crystal & symmetry & case & theory & result & expt. \\
\hline
Zr4C2SbS & P-6m2 & neutral Zr vacancy (site 2 of 2), 32-atom cell & HISS & DOS near E$_F$ (about ±0.4 eV) 0.301 states/eV per atom & - \\
HgCs & P$\bar{1}$ & - & optPBE-vdW & DOS near E$_F$ (about ±0.4 eV) 0.725 states/eV per atom & - \\
Sn$_2$FeNb$_6$ & P31m & Ga substitutional on Sn, 1-in-6 replacement & r2SCAN+SOC & DOS near E$_F$ (about ±0.4 eV) 0.693 states/eV per atom & - \\
B2 RuV & - & - & LDA & DOS near E$_F$ (about ±0.4 eV) 1.626 states/eV per atom & - \\
Ta4C2SbAs & P-6m2 & Al substituting for As, 1 in 4 & r2SCAN+D3(BJ)-ATM+SOC & DOS near E$_F$ (about ±0.4 eV) 0.371 states/eV per atom & - \\
Ti2Pd2Ni2InAl & P-4m2 & - & r2SCAN & DOS near E$_F$ (about ±0.4 eV) 0.728 states/eV per atom & - \\
HfWS$_4$ & C2/m & - & r2SCAN+rVV10 & DOS near E$_F$ (about ±0.4 eV) 0.479 states/eV per atom; G$_H$ 31.80 GPa; polycrystalline Young's modulus (Hill) 77.08 GPa; Voigt-Reuss-Hill Poisson ratio ν$_{VRH}$ 0.212 & - \\
Al$_2$Pd$_4$YLa & P$\bar{6}$m2 & Zn substitutional on Al, 1-in-8 replacement & PBEsol & DOS near E$_F$ (about ±0.4 eV) 0.535 states/eV per atom & - \\
PtYP & P$\bar{6}$m2 & - & r2SCAN & DOS near E$_F$ (about ±0.4 eV) 0.351 states/eV per atom & - \\
Sr3Pt7Au2 & C2/m & neutral Pt vacancy (6-fold site), 36-atom cell & r2SCAN+SOC & DOS near E$_F$ (about ±0.4 eV) 0.471 states/eV per atom & - \\
SnTaS$_3$Se & P3m1 & Pb substitutional on Sn, 1-in-4 replacement & r2SCAN+D3(BJ) & DOS near E$_F$ (about ±0.4 eV) 0.308 states/eV per atom & - \\
AuTa$_4$C$_2$As & P$\bar{6}$m2 & Si substitutional on As, 1-in-4 replacement & r2SCAN+SOC & DOS near E$_F$ (about ±0.4 eV) 0.343 states/eV per atom & - \\
PdAu3Cu2In3 & P-62m & neutral Au-on-In antisite, 27-atom cell & r2SCAN & DOS near E$_F$ (about ±0.4 eV) 0.322 states/eV per atom & - \\
Cu$_2$Y$_2$Te & P$\bar{6}$m2 & Fe substitutional on Cu (site 2 of 2), 1-in-12 replacement & r2SCAN & DOS near E$_F$ (about ±0.4 eV) 0.634 states/eV per atom; spin polarization near the Fermi level -12.15 %; total spin moment m$_s$ of the cell 2.335 μ_B; highest spin moment of any atom 2.651 μ_B & - \\
MgScSe2 & P-3m1 & N substituting for Se (next to 3 Mg and 3 Sc), 1 in 18 & PBEsol & DOS near E$_F$ (about ±0.4 eV) 0.320 states/eV per atom & - \\
Zn$_3$Pt$_2$Sc & P6/mmm & - & LDA & DOS near E$_F$ (about ±0.4 eV) 0.492 states/eV per atom & - \\
AlNi$_2$Mo & P4/mmm & Ti substitutional on Mo, 1-in-8 replacement & PBEsol & DOS near E$_F$ (about ±0.4 eV) 0.771 states/eV per atom & - \\
Al$_2$Cu$_3$Y & Cmmm & - & HSE06 & DOS near E$_F$ (about ±0.4 eV) 0.328 states/eV per atom & - \\
tetra-auricupride (CuAu) & - & Zn substitutional on Cu, 1-in-16 replacement & PBEsol & DOS near E$_F$ (about ±0.4 eV) 0.291 states/eV per atom & - \\
Ti$_5$Nb$_3$C$_8$ & R3m & - & vdW-DF & DOS near E$_F$ (about ±0.4 eV) 0.278 states/eV per atom & - \\
FePt & Pmma & - & HSE06 & DOS near E$_F$ (about ±0.4 eV) 0.423 states/eV per atom; spin polarization near the Fermi level -49.23 %; highest spin moment of any atom 3.474 μ_B & FePt (chemically ordered): ordered moment = 2.8 μB (for Fe, neutron diffraction) \\
Rh$_4$ZrLa$_2$Sb$_3$ & P$\bar{4}$m2 & neutral Zr on the Rh site (site 3 of 3), 30-atom host supercell & HISS & DOS near E$_F$ (about ±0.4 eV) 0.547 states/eV per atom & - \\
Sc$_4$SiTe$_3$ & I4/mmm & - & HSE06 & DOS near E$_F$ (about ±0.4 eV) 0.354 states/eV per atom & - \\
Nb5Si3 & I4/mcm & Sc substituting for Nb (site 3 of 3), 10% Sc & r2SCAN & DOS near E$_F$ (about ±0.4 eV) 0.355 states/eV per atom & - \\